Relaxed structures from a DFT study of V on Al's site at the threading screw (c-type) dislocation in AlN (P63mc)

They can include metastable forms and reference structures, such as a clean host or a free molecule. Learned potentials proposed many of the starting structures, and made any amorphous part.

The defect in the dipole's cell (Al335N336V, charge +1, net moment 1 μB), relaxed in r2SCAN:
672
Lattice="17.0646 -18.8737 2.4891 20.2065 18.8737 -2.4891 0 0 9.9566" pbc="T T T"
N 26.645 11.684 -1.415
N 17.38 11.669 -1.33
N 15.847 14.322 -1.32
N 20.461 11.693 -1.205
N 23.554 11.696 -1.234
N 18.912 14.406 -1.103
N 22.008 14.405 -1.052
Al 14.229 9.884 -1.021
Al 26.671 9.885 -0.868
Al 15.799 7.219 -0.821
Al 17.353 9.878 -0.764
Al 15.801 12.53 -0.826
N 20.451 17.11 -0.802
Al 25.108 7.203 -0.734
Al 20.453 9.888 -0.65
Al 23.559 9.894 -0.685
Al 25.12 12.582 -0.674
Al 17.344 4.503 -0.551
Al 18.898 7.188 -0.642
Al 22.003 7.194 -0.612
Al 18.902 12.583 -0.624
Al 22.01 12.587 -0.574
Al 20.447 4.498 -0.455
Al 23.557 4.503 -0.5
Al 17.345 15.272 -0.522
Al 20.457 15.279 -0.394
Al 18.897 1.809 -0.222
Al 22.001 1.809 -0.206
N 4.914 4.512 -0.111
N 31.132 1.792 -0.024
Al 23.518 -0.882 0.138
Al 1.803 0.888 0.082
Al 4.899 0.887 0.086
Al 35.96 0.884 0.125
N 7.98 4.62 0.094
Al 14.118 -0.922 0.202
Al 7.941 0.931 0.248
Al 32.766 0.903 0.241
N 9.334 2.079 0.172
N 32.812 4.496 0.2
Al 26.567 -0.917 0.339
N 9.598 7.212 0.402
Al 15.768 -3.58 0.497
Al 25.069 -3.594 0.544
Al 6.455 3.6 0.478
N 11.156 9.898 0.547
N 11.068 -4.501 0.601
N 11.159 4.507 0.588
N 29.774 -4.493 0.683
Al 29.714 -1.472 0.714
Al 11.063 1.501 0.673
N 29.689 4.491 0.692
Al 12.667 -3.528 0.826
Al 7.979 6.353 0.807
N 12.709 7.206 0.761
Al 26.605 -6.331 0.901
Al 31.297 3.517 0.887
Al 9.447 3.775 0.881
N 28.186 7.192 0.891
N 14.258 9.899 0.88
Al 28.079 -3.728 0.967
N 12.873 1.962 1.039
N 26.633 9.879 1.032
N 7.979 -4.484 1.056
N 31.495 -1.96 1.073
N 14.281 4.554 1.099
N 15.816 7.209 1.079
N 17.363 9.895 1.135
N 15.811 12.591 1.069
Al 11.133 -6.283 1.181
N 9.564 -1.734 1.221
N 26.605 4.507 1.154
Al 11.117 6.305 1.168
N 25.075 7.197 1.161
N 23.54 9.9 1.215
N 25.092 12.598 1.228
Al 9.574 -8.987 1.323
Al 29.736 -6.301 1.273
N 4.903 -4.474 1.345
N 17.344 4.472 1.349
Al 29.781 6.286 1.287
N 18.9 7.181 1.258
N 21.991 7.186 1.289
Al 12.671 8.997 1.32
N 20.45 9.896 1.25
N 18.907 12.608 1.275
N 21.998 12.605 1.326
N 28.101 1.807 1.385
N 20.44 4.473 1.446
N 23.535 4.48 1.401
N 17.356 15.314 1.372
Al 9.567 -3.615 1.51
N 6.431 -1.772 1.526
Al 28.223 8.987 1.473
Al 14.224 11.683 1.475
N 20.452 15.306 1.504
Al 8.018 -6.297 1.553
Al 31.333 -3.681 1.615
N 34.399 -1.743 1.623
N 15.768 1.747 1.584
N 25.053 1.778 1.604
Al 12.702 3.681 1.56
Al 14.234 6.343 1.577
Al 15.787 9.002 1.623
N 3.351 -1.767 1.665
N 18.878 1.768 1.679
N 21.98 1.771 1.696
Al 28.187 3.69 1.663
Al 26.651 6.323 1.659
Al 25.102 8.994 1.727
Al 17.348 11.68 1.747
Al 26.654 11.656 1.668
Al 15.789 14.366 1.732
Al 17.333 6.294 1.817
Al 18.895 8.985 1.803
Al 22 8.992 1.84
Al 23.555 11.688 1.845
Al 6.471 -3.606 1.915
Al 15.769 3.605 1.918
Al 20.442 6.293 1.921
Al 23.547 6.301 1.876
Al 20.45 11.687 1.872
N 17.303 -0.931 1.997
N 20.426 -0.923 1.994
N 23.533 -0.926 2.042
N 1.797 0.928 1.983
N 4.901 0.934 1.991
N 35.949 0.934 2.019
Al 25.092 3.619 1.992
Al 18.893 14.382 1.974
Al 22.005 14.381 2.026
Al 3.361 -3.597 2.073
N 14.095 -0.977 2.122
N 7.946 0.944 2.112
Al 18.879 3.6 2.083
Al 21.986 3.603 2.106
Al 7.885 -0.883 2.221
N 26.589 -0.931 2.2
Al 32.778 -0.938 2.236
Al 10.672 -0.715 2.203
Al 29.342 0.781 2.188
Al 14.134 0.946 2.191
N 32.743 0.984 2.16
N 18.866 -14.373 2.326
N 18.873 -3.61 2.266
N 21.989 -3.61 2.29
Al 4.896 -0.907 2.332
Al 17.312 0.909 2.342
Al 26.504 0.901 2.331
Al 20.447 17.071 2.27
N 15.738 -14.374 2.416
N 20.431 -6.292 2.445
N 15.753 -3.618 2.393
N 25.101 -3.613 2.447
Al 1.803 -0.905 2.37
N 29.581 -0.937 2.434
Al 35.961 -0.905 2.366
Al 20.422 0.91 2.382
Al 23.512 0.914 2.386
N 10.975 1.002 2.436
N 6.473 3.625 2.383
N 17.313 -11.687 2.51
N 20.426 -11.675 2.483
N 18.873 -8.988 2.52
N 17.319 -6.299 2.494
N 23.547 -6.296 2.546
N 23.524 -11.64 2.605
N 15.764 -9.003 2.631
N 21.982 -8.973 2.556
N 14.194 -11.681 2.688
N 25.103 -8.984 2.739
N 14.208 -6.339 2.692
N 12.638 -3.681 2.731
Al 15.74 -1.768 2.732
Al 18.867 -1.781 2.673
Al 21.974 -1.782 2.697
Al 3.355 1.786 2.669
N 9.552 3.701 2.74
N 8.025 6.332 2.707
Al 20.422 -15.291 2.85
N 26.654 -6.304 2.801
N 28.187 -3.641 2.841
Al 25.063 -1.784 2.831
Al 6.436 1.789 2.771
Al 34.404 1.776 2.768
N 31.29 3.696 2.783
Al 17.317 -15.291 2.867
N 12.64 -8.993 2.886
Al 20.427 -4.477 2.921
Al 14.207 -15.293 3.032
Al 18.876 -12.594 3.029
N 11.071 -11.682 2.997
Al 17.327 -4.479 2.971
Al 23.529 -4.481 3.014
Al 9.492 1.855 3.043
Al 4.908 4.49 2.964
Al 15.773 -12.594 3.13
Al 21.971 -12.583 3.078
Al 17.333 -9.897 3.143
Al 20.427 -9.884 3.108
Al 18.881 -7.183 3.073
Al 21.975 -7.175 3.104
N 11.084 -6.302 3.081
N 11.158 6.282 3.068
Al 23.515 -9.865 3.225
N 9.534 -8.99 3.221
Al 15.79 -7.205 3.194
N 29.779 -6.272 3.174
Al 14.242 -4.538 3.178
Al 28.17 -1.799 3.15
Al 7.976 4.527 3.225
Al 32.897 4.544 3.244
N 29.737 6.304 3.188
N 12.709 8.976 3.22
Al 14.229 -9.891 3.324
Al 25.073 -7.189 3.286
Al 26.606 -4.501 3.302
Al 12.726 -1.958 3.318
Al 31.413 1.971 3.342
Al 12.667 -12.588 3.374
N 9.424 -3.722 3.38
N 28.192 8.992 3.373
N 14.267 11.672 3.374
Al 26.632 -9.874 3.477
Al 12.679 -7.201 3.478
N 7.957 -6.328 3.453
N 31.318 -3.536 3.517
N 12.67 3.525 3.457
N 28.076 3.753 3.515
N 14.249 6.273 3.472
Al 9.565 7.195 3.473
N 15.81 8.976 3.521
Al 11.123 -9.894 3.625
Al 28.185 -7.185 3.59
N 26.605 6.34 3.558
N 25.08 9 3.626
Al 11.122 9.887 3.627
N 17.378 11.669 3.643
N 26.636 11.673 3.569
N 15.858 14.354 3.617
Al 11.101 -4.511 3.667
Al 11.073 4.499 3.686
N 17.349 6.268 3.716
N 18.91 8.972 3.702
N 21.998 8.986 3.741
N 23.55 11.702 3.745
Al 9.568 -7.205 3.839
Al 29.714 -4.495 3.766
N 6.429 -3.574 3.824
N 10.965 -1.371 3.8
N 29.632 1.411 3.793
N 15.787 3.562 3.809
Al 29.767 4.526 3.772
N 20.447 6.272 3.82
N 23.535 6.282 3.777
N 20.46 11.692 3.773
N 25.074 3.584 3.899
Al 12.662 7.19 3.851
N 18.915 14.399 3.876
N 22.012 14.407 3.927
N 3.34 -3.57 3.973
N 18.887 3.572 3.981
N 21.984 3.573 4.005
Al 28.218 7.21 3.962
Al 14.227 9.877 3.96
N 7.905 -0.865 4.068
N 14.125 0.866 4.105
Al 26.663 9.882 4.115
Al 15.804 12.547 4.133
Al 7.968 -4.591 4.172
Al 9.288 -2.053 4.204
N 4.881 -0.874 4.232
N 32.785 -0.856 4.158
N 17.31 0.877 4.235
N 26.564 0.89 4.181
Al 14.196 4.486 4.153
Al 15.776 7.187 4.157
Al 25.086 7.228 4.248
Al 17.345 9.872 4.211
N 20.468 17.108 4.171
N 1.794 -0.875 4.269
N 35.954 -0.871 4.26
N 20.429 0.881 4.28
N 23.525 0.882 4.285
Al 12.455 1.764 4.26
Al 27.961 2.064 4.295
Al 26.602 4.609 4.271
Al 18.886 7.184 4.334
Al 20.447 9.887 4.327
Al 23.551 9.902 4.294
Al 25.119 12.586 4.305
Al 4.903 -4.499 4.424
Al 31.217 -1.838 4.366
Al 17.313 4.492 4.425
Al 21.991 7.197 4.368
Al 18.902 12.578 4.354
Al 22.008 12.589 4.405
Al 20.43 4.497 4.523
Al 23.534 4.509 4.479
Al 17.356 15.267 4.457
N 15.808 -1.824 4.627
N 18.898 -1.809 4.572
N 22.016 -1.807 4.597
N 3.384 1.813 4.569
Al 15.706 1.802 4.603
Al 20.463 15.278 4.582
Al 3.349 -1.804 4.749
Al 6.434 -1.805 4.662
N 25.166 -1.803 4.731
Al 34.373 -1.801 4.655
N 6.52 1.812 4.673
Al 18.86 1.807 4.749
Al 25.063 1.823 4.734
N 34.47 1.833 4.66
N 17.311 -15.257 4.767
N 20.426 -15.258 4.75
N 20.448 -4.494 4.822
Al 21.974 1.811 4.779
N 14.192 -15.25 4.926
N 18.878 -12.575 4.929
N 17.335 -4.505 4.87
N 23.574 -4.493 4.918
N 9.702 1.859 4.901
N 4.94 4.503 4.867
N 15.761 -12.572 5.029
N 21.987 -12.565 4.979
N 17.33 -9.894 5.043
N 20.438 -9.879 5.009
N 18.887 -7.192 4.974
N 22 -7.181 5.005
N 23.546 -9.868 5.124
N 15.79 -7.226 5.093
N 14.268 -4.614 5.074
N 28.412 -1.794 5.056
Al 17.349 -0.882 5.069
Al 20.445 -0.883 5.07
Al 23.562 -0.879 5.118
Al 1.828 0.888 5.061
Al 4.939 0.884 5.075
Al 36.012 0.888 5.094
N 8.059 4.519 5.116
N 32.914 4.624 5.143
Al 17.316 -17.087 5.17
N 14.211 -9.876 5.222
N 25.116 -7.191 5.183
N 26.698 -4.499 5.194
N 12.913 -2.074 5.151
Al 14.307 -0.926 5.228
Al 8.131 0.925 5.177
N 31.607 2.101 5.165
N 12.652 -12.534 5.265
Al 18.891 -3.577 5.345
Al 26.749 -0.901 5.257
Al 32.986 0.945 5.28
Al 18.876 -14.391 5.403
N 26.669 -9.883 5.376
N 12.65 -7.204 5.38
Al 21.995 -3.577 5.367
N 9.611 7.198 5.371
Al 15.775 -14.39 5.494
N 11.091 -9.885 5.525
N 28.235 -7.198 5.488
Al 20.436 -6.275 5.523
Al 15.793 -3.595 5.458
Al 25.104 -3.576 5.538
Al 6.48 3.583 5.472
N 11.157 9.885 5.526
Al 17.335 -11.694 5.588
Al 20.428 -11.684 5.56
Al 18.885 -8.984 5.597
Al 21.978 -8.972 5.636
Al 17.342 -6.285 5.568
Al 23.539 -6.276 5.626
N 11.089 -4.501 5.566
Al 29.927 1.447 5.589
N 11.18 4.502 5.579
Al 23.515 -11.666 5.692
Al 15.798 -9 5.711
N 9.538 -7.199 5.74
N 29.818 -4.513 5.662
Al 11.184 -1.498 5.652
N 29.752 4.513 5.667
N 12.706 7.191 5.748
Al 14.238 -11.67 5.761
Al 25.082 -8.982 5.817
Al 14.27 -6.347 5.785
Al 9.581 3.529 5.803
Al 8.019 6.296 5.778
Al 26.642 -6.289 5.872
Al 12.8 -3.77 5.86
Al 28.22 -3.548 5.883
Al 31.459 3.771 5.932
N 28.19 7.206 5.863
N 14.261 9.879 5.858
Al 12.681 -8.992 5.964
N 9.374 -1.958 6.016
N 14.268 4.484 6.035
N 26.645 9.901 6.014
N 15.847 12.533 6.033
Al 11.129 -11.673 6.082
Al 11.131 -6.299 6.146
N 7.967 -4.549 6.076
N 28.147 1.918 6.128
N 15.811 7.185 6.052
N 25.083 7.208 6.148
N 17.371 9.87 6.109
N 12.683 1.736 6.201
N 26.627 4.538 6.171
Al 11.114 6.283 6.158
N 18.905 7.174 6.235
N 20.455 9.892 6.229
N 23.545 9.905 6.194
N 25.105 12.609 6.204
Al 9.576 -8.988 6.298
Al 29.738 -6.3 6.263
N 4.902 -4.467 6.324
N 31.4 -1.833 6.272
N 17.346 4.474 6.327
Al 29.785 6.31 6.258
N 21.997 7.185 6.269
Al 12.673 8.983 6.299
N 18.917 12.596 6.256
N 22.008 12.606 6.305
N 20.448 4.471 6.424
N 23.548 4.475 6.38
Al 14.238 11.662 6.444
N 17.377 15.297 6.367
Al 9.545 -3.677 6.538
N 15.818 1.775 6.507
Al 12.68 3.616 6.489
Al 14.229 6.297 6.531
Al 28.23 9.001 6.451
N 20.47 15.305 6.481
Al 8.012 -6.337 6.555
Al 31.338 -3.7 6.573
N 3.368 -1.763 6.65
N 34.447 -1.768 6.556
N 6.479 -1.743 6.558
N 25.135 1.759 6.63
Al 28.217 3.668 6.611
Al 15.788 8.983 6.596
Al 26.678 11.69 6.646
N 18.898 1.771 6.65
N 22.007 1.771 6.679
Al 26.663 6.342 6.652
Al 25.111 9.007 6.707
Al 17.367 11.646 6.727
Al 15.853 14.267 6.735
Al 17.336 6.292 6.795
Al 18.903 8.975 6.781
Al 22.007 8.992 6.819
Al 23.568 11.694 6.822
Al 6.477 -3.6 6.894
Al 15.777 3.608 6.896
Al 20.447 6.29 6.899
Al 23.555 6.3 6.853
Al 20.461 11.683 6.851
N 17.347 -0.929 6.975
N 20.45 -0.922 6.971
N 23.561 -0.925 7.012
V 29.931 -0.948 7.044
N 1.826 0.929 6.962
N 4.946 0.935 6.97
N 35.999 0.935 6.998
Al 25.115 3.616 6.971
Al 18.917 14.372 6.953
Al 22.022 14.382 7.004
N 17.339 -17.056 7.068
Al 3.366 -3.594 7.055
N 14.302 -0.941 7.093
N 32.972 0.949 7.138
N 8.154 0.981 7.097
Al 18.887 3.601 7.058
Al 21.999 3.602 7.086
N 18.888 -3.61 7.246
N 26.718 -0.956 7.164
Al 8.113 -0.942 7.166
Al 32.963 -0.882 7.24
Al 11.575 0.717 7.183
N 30.16 0.729 7.23
Al 14.362 0.886 7.202
Al 26.755 0.956 7.244
N 18.884 -14.372 7.304
N 22.001 -3.609 7.267
Al 1.821 -0.905 7.349
Al 4.934 -0.905 7.315
Al 35.993 -0.906 7.34
Al 17.352 0.911 7.316
Al 20.48 17.07 7.253
N 15.773 -14.36 7.394
N 20.439 -6.295 7.423
N 15.776 -3.62 7.365
N 25.116 -3.611 7.434
N 11.272 -1 7.415
Al 20.445 0.911 7.358
Al 23.561 0.914 7.359
N 6.495 3.622 7.368
N 17.327 -11.68 7.489
N 20.439 -11.68 7.462
N 18.882 -8.988 7.498
N 21.992 -8.983 7.535
N 17.329 -6.3 7.47
N 23.553 -6.297 7.526
N 23.548 -11.672 7.588
N 15.776 -8.989 7.611
Al 3.382 1.786 7.644
N 14.225 -11.64 7.662
N 25.106 -8.997 7.715
N 14.225 -6.325 7.685
N 12.696 -3.697 7.719
Al 18.892 -1.781 7.655
Al 21.991 -1.781 7.672
Al 6.508 1.772 7.706
N 9.61 3.684 7.708
N 8.038 6.341 7.669
Al 17.338 -15.289 7.847
Al 20.44 -15.292 7.828
N 26.66 -6.333 7.764
N 28.223 -3.684 7.781
Al 15.812 -1.785 7.753
Al 25.09 -1.765 7.772
Al 34.477 1.79 7.791
N 31.321 3.641 7.795
N 12.647 -8.979 7.864
Al 17.34 -4.484 7.946
Al 20.437 -4.479 7.9
Al 4.92 4.482 7.946
Al 14.243 -15.27 7.994
Al 18.886 -12.593 8.008
N 11.09 -11.659 7.985
N 11.089 -6.276 8.047
Al 23.535 -4.48 7.994
Al 12.756 -1.851 8.024
Al 15.787 -12.581 8.105
Al 21.983 -12.593 8.059
Al 17.34 -9.892 8.123
Al 20.433 -9.888 8.087
Al 18.887 -7.184 8.052
Al 21.981 -7.18 8.082
Al 31.419 1.795 8.064
N 11.162 6.303 8.059
Al 23.526 -9.886 8.202
N 9.539 -8.968 8.2
Al 15.802 -7.197 8.182
N 29.78 -6.304 8.165
Al 14.271 -4.521 8.205
Al 26.616 -4.541 8.238
Al 8.005 4.54 8.155
N 29.736 6.265 8.159
N 12.711 8.988 8.198
Al 14.242 -9.867 8.305
Al 25.074 -7.203 8.257
Al 28.029 -1.951 8.302
Al 9.521 1.961 8.296
Al 32.909 4.503 8.267
N 14.265 11.676 8.344
Al 12.714 -12.521 8.363
N 31.438 -3.744 8.444
N 9.577 -3.521 8.435
N 12.823 3.724 8.359
N 14.29 6.329 8.432
N 28.197 8.978 8.351
Al 26.634 -9.89 8.453
Al 12.684 -7.187 8.452
N 7.998 -6.269 8.45
N 28.189 3.524 8.524
N 26.643 6.285 8.547
Al 9.566 7.199 8.457
N 15.82 8.995 8.497
Al 11.127 -9.874 8.606
Al 28.184 -7.201 8.573
Al 11.146 4.513 8.645
N 25.094 8.987 8.605
Al 11.12 9.885 8.605
Al 11.174 -4.494 8.664
Al 29.758 -4.523 8.739
N 29.934 -1.352 8.746
N 17.362 6.278 8.698
N 18.917 8.974 8.682
N 22.004 8.983 8.719
Al 9.585 -7.184 8.83
N 6.461 -3.558 8.785
N 11.283 1.373 8.779
N 15.819 3.576 8.806
Al 29.807 4.485 8.756
N 20.457 6.272 8.799
N 23.548 6.274 8.752
Al 12.678 7.205 8.817
N 25.096 3.569 8.865
N 3.361 -3.568 8.954
N 14.343 0.868 9.049
N 18.908 3.573 8.957
N 22.002 3.573 8.985
Al 28.232 7.194 8.951
Al 8.05 -4.482 9.13
N 8.121 -0.861 9.081
N 32.979 -0.864 9.094
Al 31.622 -2.063 9.217
Al 9.789 -1.761 9.237
N 1.821 -0.876 9.248
N 4.938 -0.872 9.208
N 36.002 -0.873 9.241
N 17.367 0.877 9.216
N 26.714 0.865 9.167
Al 12.959 2.055 9.184
Al 26.661 4.523 9.225
Al 14.278 4.593 9.152
N 20.453 0.88 9.257
N 23.559 0.874 9.253
Al 4.934 -4.487 9.399
N 3.352 1.815 9.543
Al 28.171 1.915 9.499
Al 6.54 -1.798 9.578
N 18.869 -1.808 9.555
N 21.984 -1.809 9.572
N 6.441 1.829 9.602
Al 15.813 1.808 9.644
N 17.325 -15.256 9.748
N 20.439 -15.258 9.728
Al 3.387 -1.802 9.72
N 15.73 -1.809 9.655
N 25.079 -1.816 9.671
Al 34.459 -1.805 9.679
Al 25.12 1.812 9.658
N 34.361 1.809 9.694
N 17.309 -4.498 9.849
N 20.43 -4.495 9.8
N 14.212 -15.251 9.9
N 18.879 -12.572 9.908
N 23.544 -4.503 9.894
N 12.548 -1.857 9.881
N 15.763 -12.567 10.006
N 21.991 -12.571 9.959
N 17.322 -9.885 10.023
N 20.433 -9.88 9.987
N 18.875 -7.188 9.953
N 21.988 -7.185 9.982
Al 20.423 -0.883 10.05
N 23.539 -9.875 10.099
N 15.764 -7.198 10.079
N 26.62 -4.586 10.138
N 14.189 -4.516 10.096
N 28.004 -2.025 10.141
Al 17.31 -0.88 10.059
Al 17.344 -17.086 10.152
N 14.204 -9.878 10.205
N 25.092 -7.217 10.158
N 12.655 -12.564 10.263
N 12.635 -7.198 10.35
Al 18.872 -3.577 10.323
Al 21.975 -3.579 10.346
Al 18.885 -14.39 10.382
N 26.665 -9.883 10.355
Al 15.783 -14.384 10.47
Al 20.429 -11.686 10.539
N 11.088 -9.892 10.504
N 28.221 -7.201 10.475
Al 20.426 -6.275 10.501
Al 17.333 -11.688 10.567
Al 18.88 -8.981 10.576
Al 21.974 -8.975 10.612
Al 17.328 -6.278 10.552
Al 23.525 -6.284 10.601
Al 14.237 -11.677 10.748
Al 23.519 -11.67 10.662
Al 15.785 -8.987 10.691
N 9.541 -7.194 10.727
Al 25.072 -8.995 10.795
Al 14.227 -6.295 10.758
Al 12.676 -8.986 10.943
Al 11.125 -11.686 11.057
N 17.3 -17.06 12.053
